* Pb2CdCa (P4/mmm), wavelength: 633, thickness: 10: PBEsol least plasma energy over polarisations 5.50 eV, reflectance at 633 nm 66 %, plasmonic quality −ε1/ε2 at 633 nm 0.75, lightness L* 85, redness a* 0.00, yellowness b* 1
* AgS (P6_3/mmc): r2SCAN least plasma energy over polarisations 0.99 eV, share of sunlight that a flat surface absorbs 64 %, transmittance of daylight through a film 200 nm thick 7 %
* Ni2BaTe2 (I4/mmm): r2SCAN least plasma energy over polarisations 3.44 eV, share of sunlight that a flat surface absorbs 56 %, transmittance of daylight through a film 200 nm thick 0.0 %
* MgPdSn (F-43m), wavelength: 633, thickness: 10: PBEsol least plasma energy over polarisations 7.45 eV, width of the clear window above the lowest plasmon 0.00 eV, reflectance at 633 nm 87 %, plasmonic quality −ε1/ε2 at 633 nm 4.00, lightness L* 88, redness a* 1
* 3C-OsBaO3: r2SCAN least plasma energy over polarisations 4.08 eV, share of sunlight that a flat surface absorbs 56 %, share of daylight that a film 20 nm thick passes 86 %
* Ta2SnNaS4 (R-3m), wavelength: 633, thickness: 10: r2SCAN least plasma energy over polarisations 0.70 eV, reflectance at 633 nm 31 %, plasmonic quality −ε1/ε2 at 633 nm 0.00, lightness L* 66, redness a* -4, yellowness b* 0.00
* GaInAu2Mg2 (P-4m2): r2SCAN least plasma energy over polarisations 7.18 eV, share of sunlight that a flat surface absorbs 21 %, plasmonic quality −ε1/ε2 at 633 nm 2.90, reflectance at 633 nm 86 %, transmittance of daylight through a film 10 nm thick 49 %
* IrO2Cl (Cmcm): r2SCAN least plasma energy over polarisations 0.78 eV, share of sunlight that a flat surface absorbs 56 %, transmittance of daylight through a film 20 nm thick 52 %
* SrCaCu2O4 (P4/mmm): r2SCAN least plasma energy over polarisations 0.43 eV, share of sunlight that a flat surface absorbs 55 %, plasmonic quality −ε1/ε2 at 633 nm 0.00, reflectance at 633 nm 36 %, contrast of the reflectance between polarisations at 633 nm 33 points
* epsilon1-tricopper germanide, wavelength: 633, thickness: 10: PBE least plasma energy over polarisations 6.01 eV, reflectance at 633 nm 60 %, plasmonic quality −ε1/ε2 at 633 nm 0.11, lightness L* 83, redness a* -2, yellowness b* -1
* SrSb3 (Pm-3m), wavelength: 532, thickness: 10: PBEsol least plasma energy over polarisations 7.07 eV, reflectance at 532 nm 77 %, plasmonic quality −ε1/ε2 at 532 nm 1.44, lightness L* 91, redness a* 1, yellowness b* 5
* MoTaTl2S4 (P-6m2): r2SCAN least plasma energy over polarisations 0.11 eV, share of sunlight that a flat surface absorbs 54 %, plasmonic quality −ε1/ε2 at 633 nm 0.00, reflectance at 633 nm 32 %, transmittance of daylight through a film 10 nm thick 42 %
* C15 Al2Ca (Fd-3m), wavelength: 250, thickness: 10: PBEsol least plasma energy over polarisations 5.86 eV, reflectance at 250 nm 71 %, plasmonic quality −ε1/ε2 at 250 nm 1.73, lightness L* 82, redness a* -8, yellowness b* 0.00
* Sn4Mo3Sc2 (Immm), wavelength: 250, thickness: 10: r2SCAN least plasma energy over polarisations 0.84 eV, ratio of the second-greatest to the greatest of the three principal plasma energies 0.93
* Ni2SiP (Pmn2_1), wavelength: 633, thickness: 10: PBEsol least plasma energy over polarisations 4.23 eV, ratio of the second-greatest to the greatest of the three principal plasma energies 0.94, reflectance at 633 nm 49 %, plasmonic quality −ε1/ε2 at 633 nm 0.00, lightness L* 75, redness a* -2
* Sn2TaS2 (R3m), wavelength: 633, thickness: 10: PBE least plasma energy over polarisations 3.94 eV, reflectance at 633 nm 61 %, plasmonic quality −ε1/ε2 at 633 nm 0.56, lightness L* 80, redness a* 5, yellowness b* 5
* Pd4Y3Ca (Im-3m), wavelength: 633, thickness: 10: PBEsol least plasma energy over polarisations 5.88 eV, ratio of the second-greatest to the greatest of the three principal plasma energies 1, reflectance at 633 nm 63 %, plasmonic quality −ε1/ε2 at 633 nm 0.85, lightness L* 76, redness a* 6
* PbZn17Sn2S17 (P3m1), wavelength: 555, thickness: 200: r2SCAN least plasma energy over polarisations 0.00 eV, ratio of the second-greatest to the greatest of the three principal plasma energies 1, reflectance at 555 nm 19 %, plasmonic quality −ε1/ε2 at 555 nm 0.00, lightness L* 51, redness a* 4
* AuNi4Sc (F-43m): r2SCAN least plasma energy over polarisations 3.35 eV, share of sunlight that a flat surface absorbs 36 %, plasmonic quality −ε1/ε2 at 633 nm 0.63, reflectance at 633 nm 69 %, transmittance of daylight through a film 10 nm thick 26 %
* Sn2CuLi5 (I-42d): r2SCAN least plasma energy over polarisations 5.00 eV, share of sunlight that a flat surface absorbs 34 %, plasmonic quality −ε1/ε2 at 633 nm 1.78, reflectance at 633 nm 64 %, contrast of the reflectance between polarisations at 633 nm 2 points, ratio of the second-greatest to the greatest of the three principal plasma energies 0.87
* K8OF3 (R-3m): r2SCAN+rVV10 least plasma energy over polarisations 0.39 eV, share of sunlight that a flat surface absorbs 51 %, plasmonic quality −ε1/ε2 at 633 nm 0.00, reflectance at 633 nm 56 %
* YSeS (P4/nmm): r2SCAN least plasma energy over polarisations 0.79 eV, share of sunlight that a flat surface absorbs 43 %, transmittance of daylight through a film 200 nm thick 10 %
* PbTlTe2Cl2 (P2_1/m): r2SCAN+rVV10 least plasma energy over polarisations 0.08 eV, share of sunlight that a flat surface absorbs 43 %, plasmonic quality −ε1/ε2 at 1550 nm 3.81, reflectance at 1550 nm 70 %, contrast of the reflectance between polarisations at 1550 nm 74 points
* PbBa2SbO6 (Fm-3m): r2SCAN least plasma energy over polarisations 2.98 eV, share of sunlight that a flat surface absorbs 70 %, transmittance of daylight through a film 200 nm thick 44 %